Simulation summary

intermetallic Fe₂Rh₃Pt₂Ni (Amm2) by PBEsol+DMFT => largest lasting moment of a d shell in the paramagnet 2.216 μB, largest instantaneous moment of a d shell 2.621 μB
intermetallic TiMo₄Cu (F4̄3m) by r²SCAN-L => calculated band gap 0.00 eV
CaPdF5 (Immm) by LDA => density of states within about 0.2 eV of the Fermi level 0.242 states/eV per atom
SiGe₃N₄O₂ (P1) by G0W0+BSE => refractive index at 589 nm with excitons 1.910
magnesium scandium titanium oxide (MgSc₂TiO) (P4/mmm), constrained to the MgSc₂ZrO lattice by vdW-DF-C09 => calculated band gap 0.00 eV
NiTeO (P4/nmm) by HSE12s => calculated band gap 0.00 eV
InAl₃As₃Sb (Amm2) by SevenNet-l3i5 (machine-learned potential) => volume 26.9 Å³/atom
intermetallic CaCu₆Ga₂ (P4/mmm) by r2SCAN => density 6.984 g/cm³, mean distance to the nearest neighbour 2.521 Å, lattice constant a 4.101 Å, lattice constant c 7.929 Å, mean distance from the Ga site to its 6 nearest neighbours 2.493 Å
F (Cmce) by HSE06+D3 => calculated band gap 6.44 eV
scandium iridium cobalt silicide (ScIrCoSi) (F4̄3m) by PBEsol => formation energy -0.73 eV/atom
intermetallic CaZn₂Ga (R3̄m) by PBEsol => formation energy -0.23 eV/atom
molybdenum cobalt iridium germanide (MoCoIrGe) (F4̄3m) by r2SCAN => elastic constant C44 126.0 GPa, Poisson's ratio (Hill average) 0.354, longitudinal speed of sound in a polycrystal 5.417 km/s, transverse speed of sound in a polycrystal 2.577 km/s, elastic Debye temperature 364.2 K
calcium hafnium titanium oxide (Ca₃HfTiO₇) (I4mm), pressurized to 16 GPa by evGW0@r²SCAN => calculated smallest direct gap 4.783 eV
cesium lanthanum cadmium telluride (CsLaCdTe₃) (Cmcm) by HSE06 => longest distance from Cd to its first shell of neighbours 2.912 Å
barium lutetium oxide (Ba₂Lu₂O₅) (C2/m) by vdW-DF2 => hole mass (harmonic mean over directions) 1.579 m_e
barium palladium oxide (BaPdO₃) (P6₃mc) by MACE-MPA-0 (machine-learned potential) => elastic constant C44 16.73 GPa, Poisson's ratio (Hill average) 0.302, longitudinal speed of sound in a polycrystal 4.046 km/s, transverse speed of sound in a polycrystal 2.156 km/s, elastic Debye temperature 285.2 K
yttrium zinc silicide (Y₂ZnSi) (P4/mmm), constrained to the La₂ZnSi lattice by PBEsol+SOC (remark: doubtful) => density of states within about 0.2 eV of the Fermi level 0.571 states/eV per atom
Mg2Hf2SnO8 (C2/m) by HSE06 => mean electron effective mass 0.44 m_e
intermetallic MoPt₂Cd (P4/mmm), constrained to the CrPt₂Cd lattice by PBEsol+DMFT => largest lasting moment of a d shell in the paramagnet 0.137 μB, largest instantaneous moment of a d shell 1.789 μB, mass enhancement of the quasiparticles 1.083
intermetallic ScMnPb (P4/nmm) by SevenNet-l3i5 (machine-learned potential) => bulk modulus 64 GPa
chromium cobalt tin silicide (Cr₄Co₈Sn₃Si) (R3̄m) by PBEsol => density of states within about 0.4 eV of the Fermi level 0.763 states/eV per atom, largest spin moment on one atom 2.264 μB
indium selenide (InSe) (C2/m), +1% uniaxial deformation along [100] by rVV10 (remark: doubtful: it relaxed to a cell whose proportions differ from the given one's by over 8%) => energy relative to the unstrained cell 0.530 meV/atom, uniaxial stress, positive in tension 0.613 GPa
cobalt palladium silicide (Co₂Pd₂Si) (Cmmm) by PBEsol => formation energy -0.11 eV/atom
intermetallic MgTaPt₂ (Fm3̄m) by MACE-MPA-0 (machine-learned potential) => elastic constant C11 129.8 GPa, elastic constant C12 184.0 GPa, elastic constant C44 36.06 GPa
C₂₄H₁₆ (P2₁), pressurized to 2 GPa by HISS => mean electron effective mass 2.09 m_e
Al2SiO (I-42d) by PBEsol => density of states within about 0.2 eV of the Fermi level 0.079 states/eV per atom
Cs₄Au₂AsP (Amm2), -0.8% uniaxial deformation along [100] by HSE06 => mean electron effective mass 0.42 m_e
intermetallic MgLa₂CoCd (P4/mmm) by mBEEF => formation energy -0.23 eV/atom
In4Al3NAs6 (R3m) by PET-OMat-S (machine-learned potential) => lowest optical phonon at the zone centre (negative if imaginary) 27.69 cm⁻¹
BaAg2Si (P63/mmc) by PET-MAD-S 1.6 (machine-learned potential) (remark: without LO-TO splitting) => highest zone-center phonon frequency 208 cm-1
Cu5Sn (R32) by PET-OMat-S (machine-learned potential) => volume 13.6 Å³/atom
cesium thallium aluminum chloride (Cs₂TlAlCl₆) (Fm3̄m) by PET-OMAD-S+D3(BJ) (machine-learned potential) => longitudinal speed of sound in a polycrystal 3.113 km/s, transverse speed of sound in a polycrystal 1.535 km/s, elastic Debye temperature 167.2 K